ordered Al₀.₇₅In₀.₂₅N (space group Pm3̄m)
functional: DFT-HSE06
ρ: 5.488 g cm⁻³
mean nearest-neighbour distance: 2.120 Å
a: 4.239 Å
average distance between In and its 6 nearest neighbours: 2.120 Å
average distance between Al and its 6 nearest neighbours: 2.120 Å

Fe₂MnSnN (space group P4/mmm)
functional: PET-OMat-S (machine-learned potential)
formation enthalpy: -0.11 eV per atom

Zr₅S₈ (space group C2/m), neutral zirconium vacancy (V_Zr) (site 3 of 3), 26-atom cell
functional: DFT-r2SCAN
density of electronic states g(E) within roughly 0.4 eV on either side of the Fermi level: 0.316 states/eV per atom

TaMo₃Rh₂Co₂ (space group Fmm2)
functional: DFT-PBEsol
formation enthalpy: -0.14 eV per atom

Pd5Sn (space group C2/m), (100) surface, 4.1 Å film
functional: PET-OMat-S (machine-learned potential)
γ_surf: 1.44 J/m2

Mg₃CuAl₃Ge₂ (space group P6̄2m)
functional: PET-OMat-S (machine-learned potential)
lowest zone-center optical phonon frequency (negative if imaginary): 108.1 cm-1

LaAl₂Si₂ (space group P3̄m1), neutral lanthanum vacancy (V_La), 45-atom cell
functional: MS-B86bl
density of electronic states g(E) within roughly 0.4 eV on either side of the Fermi level: 0.285 states/eV per atom

Sc₅Ir₄In (space group P4/mmm)
functional: vdW-DF2
remark: doubtful: it includes the strain energy of another functional's geometry
formation enthalpy: -0.96 eV per atom

Ru₃Ir (space group P6₃/mmc)
functional: DFT-r2SCAN
density of electronic states g(E) within roughly 0.2 eV on either side of the Fermi level: 0.841 states/eV per atom

HfTiVTa₂C₅ (space group Pm)
functional: DFT-r2SCAN
calculated VBM–CBM gap: 0.00 eV

ZrNi2Zn3 (space group P6/mmm), neutral Zr-on-Zn antisite, 36-atom cell
functional: DFT-r2SCAN
density of electronic states g(E) within roughly 0.4 eV on either side of the Fermi level: 0.525 states/eV per atom

LaPd₆Bi (space group P4/mmm), tin at the bismuth position (Sn_Bi), 1 in 4
functional: r2SCAN+SOC
remark: doubtful: it includes the strain energy of another functional's geometry
substitution energy E_sub: -1.18 eV